With MACE-MPA-0 (machine-learned potential), we obtain for Mn2Mg2SSeTe2 (space group P4mm) (remark: not the ground state; doubtful: it includes the strain energy of another functional's geometry) a formation energy of -0.63 eV per atom. With MACE-MPA-0 (machine-learned potential), we obtain for Co2RuSi6 (space group Immm) (remark: doubtful: it relaxed to a cell whose proportions differ from the given one's by over 8%) a shear modulus (Hill average) of 42.80 GPa and a Young's modulus (Hill average) of 117.6 GPa. With WC, we obtain for Nb2LiKO6 (space group R3) (remark: doubtful: it includes the strain energy of another functional's geometry) a formation energy of -2.59 eV per atom. Calculations on Ge2ZrTiO6 (space group I4mm) (at 5 GPa) with MACE-MPA-0 (machine-learned potential) yield a volume of 13.2 Å³ per atom. Calculations on TaVSe5 (space group Pmm2) with PET-MAD-S 1.6 (machine-learned potential) yield a lowest optical phonon at the zone centre (negative if imaginary) of 22.19 cm⁻¹. Calculations on NbHf3O8 (space group Amm2) (-3% uniaxial strain along [010], other dimensions held) with PBEsol (remark: doubtful: the average over energy may be far from the value at the Fermi level itself, and can even change the other way) yield a density of states within about 0.4 eV of the Fermi level of 0.315 states/eV per atom. With LDA, we obtain for Ni3PdGe4 (space group Pm) a density of states at the Fermi level of 0.276 states/eV per atom. Calculations on Ta2Ti2Si3Ge (space group Pmm2) (+1.2% biaxial strain in the (001) plane) with MACE-MPA-0 (machine-learned potential) yield an energy relative to the unstrained cell of 3.165 meV/atom and a mean in-plane stress, positive in tension of 2.659 GPa. Calculations on Co5Fe3B4 (space group Amm2) (+2% uniaxial strain along [010]) with PBE yield a density of states within about 0.4 eV of the Fermi level of 0.890 states/eV per atom, a spin polarisation near the Fermi level of -39.42 %, a largest spin moment on one atom of 2.133 μB, an energy relative to the unstrained cell of 2.065 meV/atom and a uniaxial stress, positive in tension of 4.334 GPa. Calculations on Ni2Co2Ti3Si5 (space group Pmm2) (+3% biaxial strain in the (001) plane, other dimensions held) with r²SCAN yield a density of states within about 0.4 eV of the Fermi level of 0.421 states/eV per atom. With GLLB-SC, we obtain for LT-PtTiGe (+1.6% biaxial strain in the (001) plane) (remark: doubtful) a mean electron effective mass of 0.56 electron masses. Calculations on SnGeSi2O8 (space group Pm) with PBEsol yield a lowest optical phonon at the zone centre (negative if imaginary) of 149.3 cm⁻¹. With GFN1-xTB (tight binding), we obtain for Al4As3Sb (space group R3m) a lowest optical phonon at the zone centre (negative if imaginary) of -26.00 cm⁻¹. Calculations on HfTiSnSiO8 (space group I-4m2) (at 16 GPa) with PBE yield a mean electron effective mass of 2.04 electron masses. With rev-vdW-DF2, we obtain for AlB2N3 (space group P6_3/mcm) a formation energy of -1.12 eV per atom. With AM05, we obtain for NiPd (space group P-6m2) a volume of 12.7 Å³ per atom. Calculations on D023 HfAl3 (space group I4/mmm) (+1% uniaxial strain along [001]) with PET-OMat-S (machine-learned potential) yield an energy relative to the unstrained cell of 0.721 meV/atom and a uniaxial stress, positive in tension of 1.381 GPa. Calculations on bismuth antimonide (space group Fm-3m) with PBEsol (remark: doubtful) yield a density of states within about 0.2 eV of the Fermi level of 0.239 states/eV per atom. With r²SCAN, we obtain for Al2TiSc3O9 (space group P4/mmm) (remark: doubtful) a density of states within about 0.4 eV of the Fermi level of 0.216 states/eV per atom. With PBE+U, we obtain for FeRb3F6 (space group Fm-3m) a net magnetic moment of 0.50 μB per atom. With rev-vdW-DF2, we obtain for D022 TaAl3 (space group I4/mmm) (-1% uniaxial strain along [110]) a density of states within about 0.2 eV of the Fermi level of 0.151 states/eV per atom and a mean Fermi velocity of 3.499 10⁵ m/s. With PBE, we obtain for BaPbAsI (space group Pmm2) (remark: without LO-TO splitting) a highest zone-center phonon frequency of 162 cm⁻¹. Calculations on Cr4Ni3CaO12 (space group Im-3) with PBE+U yield a volume of 10.1 Å³ per atom. With HSE06, we obtain for W2Mo2SSe7 (space group Pm) a calculated band gap of 1.26 eV.